Relaxed structures from a DFT study of these cases:
- tetrakis(dimethylamido)hafnium adsorbed on a full inhibitor layer of (dimethylamino)dimethyl(octyl)silane (bound by SiMe2(nOct)(NMe2) + H* → SiC10H23* + C2H7N; 2.8 per nm²) on amorphous SiO2 with 4.1 OH per nm²
- the reaction O-H* + Hf(NMe2)4 → O-Hf(NMe2)3* + HNMe2 (Hf(NMe2)4 = tetrakis(dimethylamido)hafnium) at a full inhibitor layer of (dimethylamino)dimethyl(octyl)silane (bound by SiMe2(nOct)(NMe2) + H* → SiC10H23* + C2H7N; 2.8 per nm²) on amorphous SiO2 with 4.1 OH per nm²
- the reaction O-[C10H23Si]* + Hf(NMe2)4 → O-Hf(NMe2)3* + [C10H23Si]NMe2 (Hf(NMe2)4 = tetrakis(dimethylamido)hafnium) at a full inhibitor layer of (dimethylamino)dimethyl(octyl)silane (bound by SiMe2(nOct)(NMe2) + H* → SiC10H23* + C2H7N; 2.8 per nm²) on amorphous SiO2 with 4.1 OH per nm²
- tetrakis(dimethylamido)hafnium adsorbed on a full inhibitor layer of (dimethylamino)dimethyl(octyl)silane (bound by SiMe2(nOct)(NMe2) + H* → SiC10H23* + C2H7N; 2.8 per nm²), less one molecule per cell, on amorphous SiO2 with 4.1 OH per nm²
- the reaction O-H* + Hf(NMe2)4 → O-Hf(NMe2)3* + HNMe2 (Hf(NMe2)4 = tetrakis(dimethylamido)hafnium) at a full inhibitor layer of (dimethylamino)dimethyl(octyl)silane (bound by SiMe2(nOct)(NMe2) + H* → SiC10H23* + C2H7N; 2.8 per nm²), less one molecule per cell, on amorphous SiO2 with 4.1 OH per nm²
- the reaction O-[C10H23Si]* + Hf(NMe2)4 → O-Hf(NMe2)3* + [C10H23Si]NMe2 (Hf(NMe2)4 = tetrakis(dimethylamido)hafnium) at a full inhibitor layer of (dimethylamino)dimethyl(octyl)silane (bound by SiMe2(nOct)(NMe2) + H* → SiC10H23* + C2H7N; 2.8 per nm²), less one molecule per cell, on amorphous SiO2 with 4.1 OH per nm²

They can include metastable forms and reference structures, such as a clean host or a free molecule. Learned potentials proposed many of the starting structures, and made any amorphous part.

A slab (C36H95HfN3O60Si32), relaxed in r2SCAN+rVV10 with the first 34 atoms held:
227
Lattice="12.0481 0 0 -0.1842 12.0409 0 0 0 37.5" pbc="T T F"
H 6.495 8.504 6
H 1.397 2.37 6.221
H 5.891 4.253 6.189
H 11.44 11.547 6.236
O 0.269 11.591 6.618
O 0.771 2.226 6.933
O 8.161 3.645 7.092
H 10.633 4.226 7.212
Si 6.606 3.958 7.436
Si 6.571 8.685 7.449
Si 0.771 0.764 7.654
O 7.192 10.182 7.744
H 2.94 4.14 7.884
Si 9.444 3.98 8.027
O 5.941 2.668 8.148
O 7.549 7.546 8.092
O 5.076 8.57 8.086
O 2.237 0.405 8.21
O 6.488 5.182 8.481
O 9.145 0.083 8.704
O 11.695 0.874 8.784
O 9.067 5.368 8.81
O 3.884 10.753 8.875
O 9.703 2.679 8.951
Si 7.654 6.183 8.968
Si 7.948 10.878 9.001
Si 3.326 0.06 9.347
Si 10.2 1.178 9.301
Si 4.285 9.267 9.312
O 8.806 9.659 9.647
O 2.968 8.441 9.835
O 6.863 11.426 10.101
O 5.329 9.28 10.562
O 2.308 11.819 10.685
Si 3.006 4.296 9.335
O 2.985 5.891 9.481
O 4.475 1.166 9.665
Si 5.367 2.52 9.673
O 4.381 3.75 9.989
O 1.798 3.587 10.157
O 7.306 6.471 10.515
Si 2.836 7.026 10.591
O 6.54 2.642 10.816
O 10.317 1.08 10.909
Si 9.206 9.48 11.21
O 1.404 6.795 11.326
O 10.691 10.016 11.456
O 11.744 3.231 11.584
O 4.135 7.03 11.581
Si 1.316 3.31 11.683
O 9.007 7.976 11.736
Si 7.091 11.476 11.699
O 9.059 3.144 11.875
Si 4.964 8.402 11.915
Si 10.477 2.308 11.96
Si 7.583 2.439 12.049
Si 7.663 7.09 11.959
Si 2.007 0.298 12.134
O 7.891 0.858 12.101
O 8.19 10.372 12.1
O 1.997 1.928 12.223
O 0.306 11.858 12.333
O 6.404 7.975 12.519
O 1.719 4.571 12.648
O 5.823 11.215 12.656
Si 1.181 6.109 12.795
Si 11.423 10.624 12.763
O 3.953 9.245 12.851
O 7.973 5.948 13.03
O 0.291 9.393 13.274
O 2.732 11.617 13.265
O 11.741 6.074 13.445
O 10.748 1.796 13.459
O 7.104 2.827 13.554
H 9.293 3.912 13.803
O 1.95 7.191 13.753
O 10.331 11.234 13.815
H 4.809 5.433 13.875
Si 3.356 10.28 13.948
H 7.896 10.175 14.228
Si 1.145 8.503 14.33
Si 5.941 11.256 14.304
Si 10.278 0.667 14.527
Si 8.511 5.797 14.562
O 6.172 0.75 14.736
O 9.17 4.312 14.672
O 7.169 10.355 14.834
O 8.737 1.042 14.855
Si 7.333 1.863 14.876
H 5.048 4.01 14.892
C 4.736 5.055 14.899
O 9.692 6.885 14.857
H 5.336 8.222 14.933
O 2.276 9.51 14.886
O 4.554 10.716 14.919
Si 11.272 6.543 14.968
H 3.679 5.091 15.181
O 0.059 7.911 15.362
O 7.352 6.038 15.619
H 10.509 9.709 15.843
O 11.137 0.702 15.876
C 5.211 7.865 15.955
O 11.609 5.491 16.114
Si 5.755 6.099 16.056
H 4.158 7.987 16.224
O 7.051 2.552 16.302
H 4.057 1.493 16.376
H 1.498 11.153 16.449
H 5.805 8.522 16.593
H 10.053 3.459 16.755
C 10.343 10.105 16.843
H 4.138 3.14 17.003
H 9.263 10.235 16.97
H 5.618 11.408 17.14
C 4.373 2.099 17.23
Si 11.231 11.708 17.162
H 7.343 11.77 17.246
C 1.033 11.532 17.363
H 1.616 0.505 17.508
H 1.607 7.147 17.519
H 10.674 9.332 17.542
Si 6.188 1.817 17.554
H 3.098 6.204 17.609
H 8.69 4.014 17.73
C 6.36 12.019 17.655
C 9.616 3.422 17.754
C 5.756 5.501 17.825
H 9.326 2.386 17.943
H 6.634 4.852 17.885
H 4.899 4.858 18.042
H 8.992 6.4 18.042
H 3.769 1.799 18.089
Hf 11.679 5.46 18.106
C 2.251 6.571 18.201
H 3.491 10.121 18.245
H 9.011 8.116 18.433
H 1.109 9.618 18.373
C 1.41 10.654 18.564
C 10.734 0.398 18.734
H 9.644 0.457 18.707
H 6.667 7.286 18.656
H 6.36 11.713 18.705
N 10.554 3.917 18.752
N 1.506 5.493 18.827
C 9.339 7.128 18.787
H 11.135 1.396 18.93
C 5.856 6.588 18.894
H 4.942 7.195 18.898
H 2.639 7.285 18.944
H 3.242 11.73 18.889
N 10.779 7.064 18.963
C 2.887 10.695 18.959
C 6.742 2.468 19.223
H 7.073 3.504 19.213
H 3.142 4.232 19.262
H 0.83 10.973 19.438
H 7.62 1.876 19.511
H 10.81 11.792 19.576
H 8.809 6.918 19.728
H 10.983 9.021 19.748
C 2.29 4.719 19.757
C 11.233 7.976 19.988
H 4.854 3.019 20.114
C 10.054 3.812 20.107
H 0.268 7.91 20.108
H 5.176 1.308 20.185
H 1.679 3.936 20.21
H 9.074 4.301 20.222
C 5.655 2.29 20.284
H 7.051 5.497 20.299
C 6.087 6.018 20.288
H 9.928 2.764 20.414
H 5.223 9.715 20.36
C 3.117 10.205 20.386
H 5.329 5.254 20.5
H 2.825 9.15 20.477
H 2.698 5.348 20.564
H 4.874 11.406 20.637
H 10.746 4.282 20.812
C 4.543 10.392 20.89
H 10.767 7.75 20.96
H 2.439 10.759 21.049
H 6.704 7.911 21.091
C 6.045 7.08 21.375
H 5.032 7.495 21.406
C 6.173 2.431 21.709
H 6.624 3.423 21.839
H 6.985 1.709 21.865
H 8.291 5.687 22.095
H 6.796 9.794 22.442
C 4.684 10.208 22.396
H 4.623 1.232 22.585
H 4.296 2.954 22.622
H 6.392 11.492 22.585
H 4.384 9.193 22.684
C 5.092 2.21 22.757
C 6.445 6.581 22.761
H 8.465 7.302 22.754
C 7.946 6.345 22.9
C 6.091 10.489 22.911
H 3.98 10.882 22.902
H 5.904 5.651 22.986
H 6.124 7.311 23.509
C 5.61 2.272 24.186
H 9.447 5.57 24.223
C 8.367 5.743 24.238
H 6.43 1.552 24.304
H 7.903 4.756 24.349
H 6.047 3.261 24.372
C 6.2 10.391 24.426
H 5.926 9.393 24.777
H 7.214 10.598 24.773
H 5.529 11.105 24.912
H 4.098 1.003 25.041
H 3.721 2.712 25.119
C 4.54 1.99 25.231
H 8.424 7.619 25.327
C 8.014 6.611 25.44
H 6.934 6.708 25.566
H 8.414 6.19 26.364
C 5.065 2.04 26.66
H 5.886 1.321 26.765
H 5.501 3.028 26.846
H 3.57 0.749 27.551
H 3.169 2.463 27.621
C 3.99 1.747 27.697
H 4.384 1.798 28.713

A molecule (C12H29NSi), relaxed in r2SCAN+rVV10:
43
C12H29NSi
Si 0.699 2.446 -2.463
C -0.613 3.7 -2.019
H -0.175 4.473 -1.383
H -1.45 3.264 -1.471
H -1.013 4.193 -2.908
C 2.17 3.317 -3.222
H 2.948 2.619 -3.536
H 1.873 3.899 -4.097
H 2.623 4.001 -2.5
C -1.562 -4.259 5.281
C -0.488 -3.364 4.679
C -0.965 -2.62 3.438
C 0.101 -1.722 2.823
C -0.379 -0.973 1.586
C 0.688 -0.081 0.967
C 0.208 0.669 -0.271
C 1.281 1.553 -0.912
H -2.439 -3.676 5.571
H -1.202 -4.781 6.169
H -1.891 -5.012 4.562
H -0.15 -2.637 5.426
H 0.392 -3.964 4.421
H -1.305 -3.346 2.69
H -1.844 -2.016 3.695
H 0.444 -1 3.573
H 0.978 -2.327 2.563
H -1.253 -0.365 1.849
H -0.727 -1.696 0.838
H 1.039 0.642 1.712
H 1.562 -0.689 0.7
H -0.664 1.277 -0.001
H -0.154 -0.058 -1.009
H 1.649 2.285 -0.182
H 2.152 0.936 -1.17
C -1.378 1.033 -3.716
N 0.033 1.334 -3.612
C 0.857 0.247 -4.098
H -1.665 0.143 -3.133
H -1.98 1.871 -3.367
H -1.652 0.837 -4.76
H 1.916 0.503 -4.032
H 0.635 0.03 -5.151
H 0.701 -0.685 -3.532

A slab (C38H102HfN4O60Si32), relaxed in r2SCAN+rVV10 with the first 34 atoms held:
237
Lattice="12.0481 0 0 -0.1842 12.0409 0 0 0 35" pbc="T T F"
H 6.495 8.504 6
H 1.397 2.37 6.221
H 5.891 4.253 6.189
H 11.44 11.547 6.236
O 0.269 11.591 6.618
O 0.771 2.226 6.933
O 8.161 3.645 7.092
H 10.633 4.226 7.212
Si 6.606 3.958 7.436
Si 6.571 8.685 7.449
Si 0.771 0.764 7.654
O 7.192 10.182 7.743
H 2.94 4.14 7.884
Si 9.444 3.98 8.027
O 5.941 2.668 8.147
O 7.549 7.546 8.092
O 5.076 8.57 8.086
O 2.237 0.405 8.21
O 6.488 5.182 8.481
O 9.145 0.083 8.704
O 11.695 0.874 8.784
O 9.067 5.368 8.81
O 3.884 10.753 8.875
O 9.703 2.679 8.951
Si 7.654 6.183 8.968
Si 7.948 10.878 9.001
Si 3.326 0.06 9.346
Si 10.2 1.178 9.301
Si 4.285 9.267 9.312
O 8.806 9.659 9.647
O 2.968 8.441 9.835
O 6.863 11.426 10.101
O 5.329 9.28 10.562
O 2.308 11.819 10.685
Si 3.008 4.298 9.331
O 3.017 5.894 9.466
O 4.471 1.163 9.659
Si 5.36 2.516 9.664
O 4.375 3.743 9.988
O 1.796 3.611 10.163
O 7.308 6.463 10.518
Si 2.857 7.024 10.576
O 6.53 2.636 10.789
O 10.348 1.096 10.903
Si 9.179 9.474 11.22
O 1.414 6.801 11.285
O 10.668 10.001 11.473
O 11.725 3.273 11.562
O 4.133 7.036 11.59
Si 1.29 3.317 11.676
Si 7.093 11.506 11.705
O 9.041 3.173 11.766
O 8.997 7.967 11.754
Si 10.449 2.356 11.93
Si 4.978 8.4 11.919
O 7.956 0.875 12.024
Si 7.601 2.448 11.992
Si 7.664 7.065 11.967
Si 1.999 0.295 12.13
O 8.152 10.36 12.108
O 1.966 1.93 12.219
O 0.304 11.836 12.318
O 6.408 7.95 12.525
O 1.671 4.581 12.658
Si 1.151 6.127 12.739
O 5.842 11.37 12.723
Si 11.425 10.608 12.76
O 4 9.264 12.869
O 7.968 5.903 13.029
O 11.668 6.192 13.288
O 0.293 9.38 13.281
O 2.716 11.607 13.267
O 10.749 1.807 13.415
O 7.07 2.791 13.485
O 1.917 7.159 13.755
O 10.358 11.218 13.835
Si 3.366 10.284 13.959
Si 1.142 8.488 14.333
H 7.916 10.321 14.325
Si 5.928 11.351 14.379
Si 10.262 0.679 14.461
O 9.326 4.19 14.508
Si 8.56 5.627 14.506
O 8.698 0.957 14.727
Si 7.372 1.896 14.835
Si 11.254 6.546 14.843
O 9.655 6.785 14.89
O 2.295 9.472 14.88
O 7.127 10.387 14.873
O 4.541 10.754 14.941
O 6.177 0.811 14.953
H 10.141 4.137 15.023
H 5.062 7.656 15.024
H 4.39 4.802 15.333
O 0.018 7.879 15.346
O 7.375 5.568 15.583
O 11.076 0.806 15.838
O 11.647 5.286 15.766
H 2.102 3.549 15.958
C 5.514 7.727 16.017
H 6.308 8.474 15.965
H 7.517 3.728 16.062
H 10.062 9.791 16.114
O 7.358 2.78 16.178
H 1.243 11.629 16.283
H 0.729 2.531 16.405
C 4.755 4.804 16.365
H 5.08 3.793 16.613
Si 6.111 6.061 16.559
H 4.744 8.109 16.695
C 1.384 3.335 16.753
H 8.785 10.775 16.841
H 3.912 5.057 17.012
H 2.171 6.511 16.992
H 0.723 10.106 16.96
C 9.814 10.428 16.966
Si 0.379 4.839 17.174
C 0.742 11.185 17.153
Si 11.03 11.824 17.155
H 3.465 11.592 17.367
H 1.947 2.963 17.614
H 8.747 6.88 17.666
C 1.431 6.268 17.767
H 0.806 7.164 17.867
H 9.844 9.795 17.856
H 3.092 9.98 17.929
H 10.395 3.697 17.997
C 3.044 11.039 18.215
C 6.842 6.066 18.279
H 7.643 8.08 18.288
H 5.725 11.473 18.327
C 11.074 4.458 18.392
C 7.998 7.054 18.45
C 1.589 11.448 18.398
H 7.194 5.047 18.49
H 9.82 1.185 18.641
H 10.488 5.357 18.591
H 1.738 0.471 18.664
C 10.838 0.788 18.674
H 3.886 7.179 18.727
H 11.525 1.631 18.774
H 2.673 5.018 19.033
H 6.058 6.268 19.019
H 10.589 7.594 19.026
H 5.47 9.879 19.012
H 5.742 2.382 19.086
C 2.141 5.976 19.093
H 4.996 3.982 19.187
C 5.368 10.952 19.226
H 11.458 4.093 19.348
H 1.165 10.911 19.257
H 8.093 11.185 19.304
H 4.004 2.527 19.394
C 3.899 11.281 19.449
C 3.137 7.049 19.519
H 10.932 0.178 19.576
C 4.978 2.97 19.621
H 2.626 8.016 19.607
H 9.632 8.896 19.689
H 3.989 0.289 19.759
C 8.689 6.975 19.81
H 1.393 5.852 19.888
C 9.928 7.856 19.864
H 8.96 5.933 20.021
H 1.361 2.38 20.056
H 0.502 8.374 20.199
H 7.656 9.729 20.17
H 3.514 10.688 20.29
C 7.682 10.822 20.253
C 6.253 11.322 20.408
H 6.43 0.372 20.538
H 5.567 7.948 20.515
H 7.984 7.266 20.6
H 4.349 5.747 20.737
C 3.83 6.711 20.832
H 7.328 3.033 20.948
H 11.652 9.718 20.873
N 5.212 2.997 21.047
H 2.155 3.677 20.956
H 6.566 4.634 20.978
C 1.54 2.771 21.07
C -0.082 8.684 21.074
H 1.209 0.087 21.197
C 10.727 7.798 21.158
C 4.816 7.773 21.297
H 9.604 10.809 21.279
H 5.822 10.91 21.329
C 6.486 3.608 21.367
H 11.031 6.762 21.363
H 4.29 8.729 21.424
C 8.6 11.227 21.398
H 8.884 0.273 21.455
H 0.568 3.089 21.48
H 3.073 6.56 21.61
N 2.203 1.807 21.92
H 10.088 8.106 21.994
C 1.42 0.614 22.139
H 1.73 9.23 22.085
C 0.813 8.673 22.309
H 7.229 8.662 22.27
H 8.211 10.879 22.358
H 6.635 3.66 22.453
H 6.039 6.447 22.469
H 1.126 7.643 22.521
H 0.451 0.844 22.608
Hf 3.999 2.456 22.595
C 5.518 7.405 22.597
H 1.772 11.962 22.792
H 6.884 0.998 22.919
C 6.504 8.463 23.068
H 1.834 4.661 23.214
H 5.967 9.405 23.226
H 11.838 10.283 23.338
H 4.767 7.234 23.377
C 0.149 9.271 23.544
N 4.954 1.069 23.718
C 6.324 0.627 23.778
H 6.215 11.571 23.771
N 3.719 4.023 23.896
H 2.824 5.943 23.929
H 11.34 8.678 23.868
C 2.558 4.876 24.005
H 7.822 7.158 24.19
C 7.242 8.072 24.341
H 0.845 9.328 24.383
H 6.826 0.976 24.696
H 7.931 8.856 24.662
C 4.169 0.592 24.839
H 3.149 0.998 24.802
H 5.067 5.362 24.842
H 3.898 11.535 24.84
H 5.549 3.657 24.865
C 4.69 4.331 24.926
H 2.044 4.745 24.97
H 6.542 7.887 25.159
H 4.601 0.893 25.805
H 4.26 4.225 25.935

A slab (C38H102HfN4O60Si32), relaxed in r2SCAN+rVV10 with the first 34 atoms held:
237
Lattice="12.0481 0 0 -0.1842 12.0409 0 0 0 35" pbc="T T F"
H 6.495 8.504 6
H 1.397 2.37 6.221
H 5.891 4.253 6.189
H 11.44 11.547 6.236
O 0.269 11.591 6.618
O 0.771 2.226 6.933
O 8.161 3.645 7.092
H 10.633 4.226 7.212
Si 6.606 3.958 7.436
Si 6.571 8.685 7.449
Si 0.771 0.764 7.654
O 7.192 10.182 7.743
H 2.94 4.14 7.884
Si 9.444 3.98 8.027
O 5.941 2.668 8.147
O 7.549 7.546 8.092
O 5.076 8.57 8.086
O 2.237 0.405 8.21
O 6.488 5.182 8.481
O 9.145 0.083 8.704
O 11.695 0.874 8.784
O 9.067 5.368 8.81
O 3.884 10.753 8.875
O 9.703 2.679 8.951
Si 7.654 6.183 8.968
Si 7.948 10.878 9.001
Si 3.326 0.06 9.346
Si 10.2 1.178 9.301
Si 4.285 9.267 9.312
O 8.806 9.659 9.647
O 2.968 8.441 9.835
O 6.863 11.426 10.101
O 5.329 9.28 10.562
O 2.308 11.819 10.685
Si 3.018 4.3 9.334
O 3.039 5.896 9.472
O 4.475 1.16 9.661
Si 5.368 2.511 9.668
O 4.38 3.737 9.994
O 1.799 3.629 10.17
O 7.295 6.468 10.512
Si 2.862 7.026 10.58
O 6.54 2.623 10.799
O 10.348 1.089 10.903
Si 9.178 9.462 11.215
O 1.419 6.8 11.284
O 10.672 9.988 11.436
O 11.727 3.263 11.569
O 4.129 7.047 11.605
Si 1.292 3.326 11.681
Si 7.097 11.496 11.707
O 9.055 3.16 11.795
O 8.994 7.955 11.751
Si 10.461 2.336 11.943
Si 4.974 8.412 11.927
O 7.971 0.859 12.033
Si 7.614 2.431 12.003
Si 7.652 7.062 11.963
Si 1.994 0.308 12.124
O 8.151 10.343 12.107
O 1.974 1.941 12.217
O 0.294 11.857 12.291
O 6.406 7.958 12.528
O 1.655 4.588 12.671
Si 1.14 6.136 12.739
Si 11.438 10.604 12.712
O 5.85 11.364 12.73
O 3.992 9.285 12.868
O 7.942 5.882 13.01
O 0.347 9.391 13.194
O 11.648 6.217 13.26
O 2.705 11.626 13.267
O 10.769 1.784 13.427
O 7.095 2.759 13.503
O 1.901 7.163 13.765
O 10.357 11.177 13.79
Si 3.353 10.305 13.959
H 4.841 4.563 14.345
Si 1.135 8.514 14.3
H 7.864 10.205 14.308
Si 5.931 11.331 14.388
Si 10.306 0.626 14.459
Si 8.488 5.697 14.524
O 9.228 4.245 14.675
O 8.755 0.945 14.771
Si 11.202 6.616 14.795
O 9.607 6.858 14.819
H 4.712 7.602 14.772
Si 7.413 1.868 14.852
O 2.27 9.502 14.879
O 7.099 10.332 14.879
O 4.523 10.779 14.946
O 6.222 0.782 14.977
H 10.115 4.258 15.062
O -0.04 7.956 15.281
C 4.661 4.62 15.423
H 3.617 4.912 15.561
O 7.302 5.764 15.58
O 11.178 0.658 15.805
H 1.83 3.623 15.828
H 4.8 3.623 15.845
O 11.569 5.377 15.755
C 5.113 7.595 15.788
H 5.881 8.367 15.854
H 7.852 3.589 16.131
O 7.356 2.764 16.19
Si 5.762 5.903 16.196
H 9.978 9.684 16.263
H 2.179 0.235 16.352
H 4.293 7.878 16.455
H 0.635 2.612 16.628
C 1.29 3.475 16.767
H 2.176 6.572 16.946
H 0.804 10.178 16.862
H 8.715 10.764 16.866
H 4.758 0.745 17.144
C 9.727 10.395 17.054
Si 0.311 4.992 17.181
Si 10.98 11.765 17.196
C 1.79 12.038 17.404
H 2.029 3.223 17.531
C 0.627 11.049 17.501
H 0.757 7.35 17.603
H 3.441 10.653 17.613
C 1.37 6.444 17.682
H 1.684 0.946 17.867
C 5.978 5.7 18.039
H 9.703 9.837 17.997
C 4.332 0.593 18.141
H 10.328 3.911 18.091
C 3.063 11.563 18.095
H 6.43 4.72 18.24
H 7.814 6.824 18.154
H 9.718 1.351 18.321
H 3.867 1.549 18.42
H 6.948 1.645 18.407
C 11.015 4.691 18.432
H 6.383 7.793 18.423
H 4.991 5.68 18.522
H 0.583 10.65 18.526
C 10.677 0.884 18.565
H 10.434 5.603 18.599
C 6.835 6.817 18.646
H 11.41 1.679 18.719
H 3.643 7.677 18.743
H 5.795 11.424 18.847
C 5.436 0.29 19.148
C 1.963 6.38 19.094
H 2.802 11.28 19.124
H 2.591 5.488 19.214
H 2.173 8.514 19.186
C 6.415 1.441 19.342
H 11.416 4.375 19.399
C 2.778 7.628 19.417
H 9.444 7.801 19.354
H 10.554 0.357 19.514
H 5.843 2.354 19.559
H 1.482 2.69 19.732
H 11.742 8.838 19.683
H 1.153 6.281 19.828
H 8.829 2.747 19.891
H 4.972 0.054 20.115
H 8.048 0.346 20.215
C 7.009 6.698 20.157
H 1.716 1.036 20.317
H 7.478 5.734 20.395
C 9.305 7.796 20.442
H 4.984 8.925 20.427
C 7.411 1.202 20.471
H 2.991 2.248 20.545
H 7.4 8.794 20.454
C 1.909 2.095 20.557
H 6.013 6.673 20.613
H 9.681 9.904 20.651
C 8.276 2.419 20.775
H 9.732 6.849 20.8
C 7.819 7.832 20.778
C 11.578 8.892 20.767
H 3.55 9.838 20.819
C 3.26 7.711 20.857
H -0.077 11.018 20.944
C 10.081 8.959 21.043
H 11.451 2.89 21.084
H 7.66 3.259 21.105
H 3.821 6.804 21.114
C 4.12 8.944 21.103
H 1.361 10.015 21.138
H -0.073 7.956 21.178
H 6.866 0.91 21.376
C 0.292 10.073 21.352
H 2.394 7.732 21.532
H 9.003 2.21 21.562
H 11.664 1.25 21.707
H 5.471 3.07 21.667
N 1.347 2.47 21.83
C 11.957 2.3 21.863
H 7.707 7.806 21.869
H 9.914 8.989 22.127
H 6.155 10.504 22.053
H 0.172 10.115 22.438
H 4.553 1.837 22.54
H 1.43 5.544 22.524
H 5.293 5.456 22.453
C 4.601 9.1 22.538
H 4.644 11.243 22.538
C 5.061 2.805 22.652
H 11.55 2.616 22.83
H 5.262 8.262 22.798
C 5.329 10.418 22.769
N 4.15 3.819 23.145
H 11.884 5.812 23.245
H 3.744 9.035 23.221
H 5.913 2.644 23.333
C 4.81 5.082 23.368
Hf 2.275 3.131 23.518
C 0.906 5.695 23.479
H 1.135 0.218 23.738
H 4.095 5.837 23.702
H 1.264 6.652 23.89
H 5.598 4.999 24.133
C 5.858 10.575 24.187
H 6.345 11.543 24.329
N 1.152 4.586 24.382
H 6.589 9.797 24.422
H 2.396 11.482 24.407
C 1.82 0.219 24.589
N 2.422 1.523 24.755
H 5.049 10.499 24.918
H 11.408 4.78 25.488
H 1.071 11.955 25.483
C 0.45 4.724 25.634
H 4.164 0.814 25.738
C 3.354 1.55 25.865
H 3.818 2.537 25.959
H 0.75 5.637 26.169
H 0.659 3.869 26.28
H 2.856 1.327 26.82
